OH-terminated anatase TiO2(001) (4.7 terminal OH nm⁻²), surface Ti atom (bonded to 6 O; 1.5 Å below the adsorbate-free surface's top heavy atom) beside intact adsorbed Hf(OMe)4, coverage 0.78 × 10¹⁴ cm⁻² by r2SCAN+rVV10 (remark: the real surface's full reconstruction is left out) → min. Ti-O bond distance 1.80 Å, longest Ti–O bond length 2.11 Å
adsorbed Zn monomer on clean HfO2(-111) (monoclinic phase) by r2SCAN+rVV10 (remark: this method missed its lab check on metal adatoms) → adsorption energy relative to the free atom (negative = bound) -0.536 eV
MgO in Fm-3m, Li on Mg's site next to Na on Mg's site, charge 0, spin 1, about C2v symmetry, nucleus: O with 6 Mg at 2.10 to 2.17 Å, 2.73 Å from the atom with the most spin, mean of 2 alike by HSE06 (remark: HSE06, which gave the structure, may spread the hole too far) → isotropic hyperfine parameter a for ¹⁷O -7.31 MHz, anisotropic part b of the ¹⁷O hyperfine interaction (A∥ = a_iso + 2b) -10.8 MHz, ¹⁷O quadrupolar coupling constant CQ -2.57 MHz, EFG asymmetry (Vxx − Vyy)/Vzz 0.19, spin density integrated over the atom's Voronoi cell 0.128 electrons, net s-electron spin within the atom's projector augmented-wave sphere 0.003 electrons
alpha-Al2O3 in R-3c, C on O's site next to Ga on Al's site, charge +1, spin 1/2, about C1 symmetry, nucleus: C with 1 O at 1.52 Å, 2 Al at 1.94 to 2.04 Å and 1 Ga at 2.01 Å, part of the defect and with the most spin by PBEsol on HSE06 geometries (remark: this charge is never the stable one) → isotropic HFCC for ¹³C 51.9 MHz, axial component b of the carbon-13 hyperfine tensor (A∥ = a + 2b) 62.4 MHz, spin density integrated over the atom's Voronoi cell 0.611 electrons
NF3 adsorbed on GaN(0001), with OH on three in four of the top Ga atoms and H2O on the rest, coverage 0.95 per nm², reacted: split into NOF (with O from the surface, unbound) and 2 × F (on Ga), 2 F-N bonds opened by ωB97M-V//r2SCAN+rVV10 (remark: not checked against measurements; the slab has an unscreened polarization field; the surface is metastable, as it has a lower form; other products may be lower) → reactive adsorption energy from the gas (negative if exothermic) -4.02 eV
cleavage of the Si–N bond in the silicon nitride model cluster Si(NH2)F2-N(SiH3)2 by aqueous HF2⁻ in the presence of NH4⁺, 3 additional explicit water molecules, 1 M preassociated etchant, associative pathway by ωB97M-V/SMD//B3LYP-D4 (remark: this method missed its lab check) → ΔE_elec of the reactant complex vs. separated reactants -26.2 kJ mol⁻¹, electronic energy of TS1 (Si–F bond formation and H transfer) relative to the separated reactants -30.9 kJ mol⁻¹, Eel(INT1, adduct) − Eel(separated reactants) -70.9 kJ mol⁻¹, electronic energy of the hydrogen-transfer transition state (TS2) referenced to the infinitely separated reactants -59.8 kJ mol⁻¹, Eel(INT2, adduct) − Eel(separated reactants) -107.3 kJ mol⁻¹, E_elec of the Si–F bond-forming transition state TS3 relative to the sum of the isolated reactant energies -93.3 kJ mol⁻¹
clean Mo(100) surface after uptake of 7.6 H atoms/nm², removal of one surface atom as Mo(g), surface unit cell of 0.79 nm² by RPBE//r2SCAN+rVV10 (remark: not checked against measurements; an upper bound; r2SCAN+rVV10's magnetism here may be an artefact) → E_removal (easiest site found, any ligands from the surface) 5.91 eV
W substituting for Al at the coincidence interface of Al3Sc(111) with Ti(0001), one solute atom per 0.87 nm², matched at 1:4 surface cells, rotated by 0°, Ti strained by -1.6% and -1.6% by RPBE (remark: the same calculation in r2SCAN missed its lab check; an idealized interface, with no sites tried inside the Ti; the conductor would break within itself first) → Rice-Wang embrittlement energy per solute atom, signed negative for embrittlers and positive for cohesion enhancers, solute ending up on the Ti fracture surface 2.25 eV